Simulation summary

- Zr₂IrCo (#166): r²SCAN elastic stiffness c33 258.6 GPa, elastic stiffness c44 58.40 GPa, highest zone-center phonon frequency of the computed cell 214.8 cm^-1, maximum local spin moment 1.653 μB, polycrystalline Poisson's ratio ν (Hill average) 0.339, v_L (polycrystal) 4.918 km s⁻¹